First-principles data

| compound | case | functional | remark | electronic reaction energy [eV] | reaction free energy with each gas at 1 bar (200 °C) [eV] | reaction free energy with each gas at 1 bar (300 °C) [eV] | reaction free energy with each gas at 1 bar (400 °C) [eV] |
|---|---|---|---|---|---|---|---|
| reaction Pt(MeCp)(CH3)3(g) + 1/3 Si3H8(g) → PtSi(s) + cyclo[C(CH2)CHCHCHCH](g) + 3/2 C2H4(g) + 10/3 H2(g) | - | rev-vdW-DF2 | this method missed its lab check, putting depositions too far uphill | 0.03 | -3.09 | -3.63 | -4.17 |
| the reaction MoCl4(g) + 2 HCOOH(g) → Mo(s) + 2 CO2(g) + 4 HCl(g) | - | RPBE//rev-vdW-DF2 | this method missed its lab check, putting depositions too far uphill | 0.46 | -1.54 | -1.88 | -2.23 |
| reaction 2 IrCp(CO)2(g) + 11 AlH3(N(CH3)3)(g) → Ir2Al9(s) + 2 AlCp(g) + 11 N(CH3)3(g) + 4 CO(g) + 33/2 H2(g) | - | rev-vdW-DF2 | this method missed its lab check, putting depositions too far uphill | -1.73 | -14.60 | -17.08 | -19.57 |
| the reaction Rh(acac)3(g) + Al(C2H5)3(g) → RhAl(s) + 3 CH3CHO(g) + 6 C2H4(g) + 3 CO(g) | acac: acetylacetonate | optB88-vdW//rev-vdW-DF2 | this method missed its lab check, putting depositions too far uphill | 6.77 | -1.66 | -3.23 | -4.79 |
| reaction 10 TaN(s) + (CH3)2NNH2(g) → 2 Ta5N6(s) + 2 CH4(g) | - | rev-vdW-DF2 | not checked against measurements | -3.41 | -4.39 | -4.54 | -4.68 |
| reaction WBr5(g) + 9/2 SiH4(g) → WSi2(s) + 5/2 SiBr2(g) + 9 H2(g) | - | optB88-vdW//rev-vdW-DF2 | this method missed its lab check, putting depositions too far uphill | -0.30 | -4.03 | -4.73 | -5.45 |
| reaction Al3Sc(s) + AlH3(N(CH3)3)(g) → Al4C3(s) + ScN(s) + 6 H2(g) | - | RPBE//rev-vdW-DF2 | this method missed its lab check, putting depositions too far uphill | -0.95 | -4.55 | -5.07 | -5.62 |
| reaction 3 Ir(CH2CHCH2)(CO)3(g) + 5 SiH3CH3(g) → Ir3Si5(s) + 3 CH3CHCH2(g) + 5/2 C2H4(g) + 9 CO(g) + 17/2 H2(g) | - | r2SCAN+rVV10//rev-vdW-DF2 | this method missed its lab check, putting depositions too far uphill | 3.54 | -6.39 | -8.25 | -10.10 |
| reaction Ti(N(CH3)2)3Cp(g) + 2/3 Si3H8(g) → TiSi2(s) + 3 CH3NCH2(g) + 5/2 C2H4(g) + 5/3 H2(g) | - | r2SCAN+rVV10//rev-vdW-DF2 | this method missed its lab check, putting depositions too far uphill | 4.19 | 0.11 | -0.68 | -1.46 |
| reaction Rh(MeCp)(chd)(g) + 1/2 chd(g) → Rh(s) + 5/2 C6H6(g) + 2 H2(g) | chd: 1,3-cyclohexadiene | RPBE//rev-vdW-DF2 | this method missed its lab check, putting depositions too far uphill | -0.72 | -2.96 | -3.34 | -3.72 |
| the reaction 2 Ni(dmap)2(g) + SiH3N(CH3)2(g) → Ni2Si(s) + 4 CH3N(CH3)CH2C(CH3)O(g) + CH3NCH2(g) + 4 H2(g) | dmap: 1-dimethylamino-2-propoxide | rev-vdW-DF2 | this method missed its lab check, putting depositions too far uphill | 1.71 | -4.15 | -5.18 | -6.22 |
| the reaction Co(CH2CHCH2)(CO)3(g) + 4 SiH2I2(g) → CoSi2(s) + 2 SiI4(g) + CH3CHCH2(g) + 3 CO(g) + 7/2 H2(g) | - | rev-vdW-DF2 | this method missed its lab check, putting depositions too far uphill | 0.25 | -2.34 | -2.83 | -3.33 |
| reaction 2 Ta(CH3O)5(g) + 11 [Al(CH3)2Cl]2(g) → Ta2Al(s) + 10 Al(CH3O)(CH3)2(g) + 11 Al(CH3)Cl2(g) + 13 CH3(g) | - | optB88-vdW//rev-vdW-DF2 | this method missed its lab check, putting depositions too far uphill | 38.25 | 19.69 | 16.25 | 12.84 |
| reaction 2 NiCp(NO)(g) + 10 Al(CH3)2Cl(g) → Ni2Al3(s) + 2 AlCp(g) + 5 Al(CH3)Cl2(g) + 2 HCN(g) + 2 CO(g) + 5 H2(g) + 11 CH3(g) | - | optB88-vdW//rev-vdW-DF2 | this method missed its lab check, putting depositions too far uphill | 21.49 | 10.61 | 8.77 | 6.93 |
| reaction Ir(EtCp)(CO)2(g) → Ir(s) + 19/20 cyclo[C(CHCH3)CHCHCHCH](g) + 2 CO(g) + 7/20 CH4(g) | - | r2SCAN+rVV10//rev-vdW-DF2 | this method missed its lab check, putting depositions too far uphill | 2.16 | 0.30 | -0.04 | -0.38 |
| reaction 4 CoAl(s) + Co(iPr-dad)2(g) → 4 AlN(s) + 5 Co(s) + 8 C(s) + 8 CH4(g) | iPr-dad: 1,4-diisopropyl-1,4-diazabutadiene | optB88-vdW//rev-vdW-DF2 | this method missed its lab check, putting depositions too far uphill | -13.22 | -18.00 | -18.84 | -19.67 |
| reaction Ru(acac)3(g) + 3/2 CH3CH(CH3)OH(g) → Ru(s) + 3/2 CH3C(CH3)O(g) + 6 C2H4(g) + 3 CO2(g) | acac: acetylacetonate | RPBE//rev-vdW-DF2 | this method missed its lab check, putting depositions too far uphill | 1.52 | -5.16 | -6.41 | -7.66 |
| the reaction TaI5(g) + 2 SiCl4(g) + 13/2 H2(g) → TaSi2(s) + 8 HCl(g) + 5 HI(g) | - | rev-vdW-DF2 | this method missed its lab check, putting depositions too far uphill | 7.89 | 5.05 | 4.49 | 3.93 |
| the reaction Ni(CH2CHCH2)Cp(g) + 3 SiH2I2(g) → NiSi2(s) + CpH(g) + CH3CHCH2(g) + SiI2(g) + 4 HI(g) | - | r2SCAN+rVV10//rev-vdW-DF2 | this method missed its lab check, putting depositions too far uphill | 1.99 | 0.00 | -0.40 | -0.79 |
| the reaction NbH3Cp2(g) + 4 SiH2Cl2(g) → NbSi2(s) + 2 SiCl2(g) + 5 C2H2(g) + 7/2 H2(g) + 4 HCl(g) | - | r2SCAN+rVV10//rev-vdW-DF2 | this method missed its lab check, putting depositions too far uphill | 17.30 | 9.93 | 8.55 | 7.16 |
| net ALD reaction MoCl5(g) + 13/8 Si2H6(g) → MoSi2(s) + 39/8 H2(g) + 5/4 SiCl4(g) | - | r2SCAN+rVV10//rev-vdW-DF2 | this method missed its lab check, putting depositions too far uphill | -5.42 | -7.01 | -7.30 | -7.60 |
| reaction 2 RuCp2(g) + 3 SiH3N(CH3)2(g) → Ru2Si3(s) + 3 CH3NCH2(g) + 10 C2H2(g) + 6 H2(g) | - | optB88-vdW//rev-vdW-DF2 | this method missed its lab check, putting depositions too far uphill | 21.64 | 9.92 | 7.80 | 5.66 |
| reaction Ti(CH3)2Cp2(g) + 3 Al(C2H5)3(g) → Al3Ti(s) + 12/5 CpH(g) + 9 C2H4(g) + 53/10 H2(g) | - | optB88-vdW//rev-vdW-DF2 | this method missed its lab check, putting depositions too far uphill | 9.69 | 0.40 | -1.23 | -2.84 |
| the reaction Ru(C6H6)(chd)(g) → Ru(s) + 17/2 C(s) + 7/2 CH4(g) | chd: 1,3-cyclohexadiene | rev-vdW-DF2 | this method missed its lab check, putting depositions too far uphill | -5.39 | -7.00 | -7.30 | -7.58 |
| the reaction Ru(chd)(CO)3(g) + 6 Al(CH3)3(g) → RuAl6(s) + chd(g) + 3 CO(g) + 18 CH3(g) | chd: 1,3-cyclohexadiene | optB88-vdW//rev-vdW-DF2 | this method missed its lab check, putting depositions too far uphill | 32.84 | 21.62 | 19.63 | 17.67 |
| reaction 5/4 Mo3Si(s) + MoF5(g) → 19/4 Mo(s) + 5/4 SiF4(g) | - | r2SCAN+rVV10//rev-vdW-DF2 | this method missed its lab check, putting depositions too far uphill | -4.13 | -4.03 | -4.02 | -4.00 |
| the reaction 1.321 NbSi2(s) + NbBr5(g) → 0.4643 Nb5Si3(s) + 5/4 SiBr4(g) | - | r2SCAN+rVV10//rev-vdW-DF2 | this method missed its lab check, putting depositions too far uphill | -0.36 | -0.48 | -0.50 | -0.52 |
| reaction Ru(EtCp)2(g) + SiHCl3(g) → RuSi(s) + 2 cyclo[C(CHCH3)CHCHCHCH](g) + 3 HCl(g) | - | r2SCAN+rVV10//rev-vdW-DF2 | this method missed its lab check, putting depositions too far uphill | 3.87 | 1.26 | 0.79 | 0.31 |
| reaction 2 Rh(CH2CHCH2)(CO)2(g) + 5 Al(CH3)3(g) → Rh2Al5(s) + 21/2 C2H2(g) + 4 CO(g) + 17 H2(g) | - | optB88-vdW//rev-vdW-DF2 | this method missed its lab check, putting depositions too far uphill | 27.80 | 10.30 | 7.41 | 4.49 |
| the reaction Ta((CH3)3CN)(N(CH3)2)3(g) + 9/2 [AlH(CH3)2]2(g) → Al3Ta(s) + 6 Al(CH3)3(g) + (CH3)3CNH2(g) + 3 CH3NCH2(g) + 5 H2(g) | - | rev-vdW-DF2 | this method missed its lab check, putting depositions too far uphill | 5.80 | -1.36 | -2.70 | -4.05 |
| the reaction 2 IrSi(s) + Si2Cl6(g) → 1/2 Ir4Si5(s) + 3/2 SiCl4(g) | - | rev-vdW-DF2 | not checked against measurements | -0.34 | -0.56 | -0.59 | -0.63 |
| the reaction 16/3 RuAl(s) + [RuCl2(CO)3]2(g) → 2 Al2O3(s) + 22/3 Ru(s) + 6 C(s) + 2/3 [AlCl3]2(g) | - | RPBE//rev-vdW-DF2 | this method missed its lab check, putting depositions too far uphill | -14.54 | -12.85 | -12.51 | -12.15 |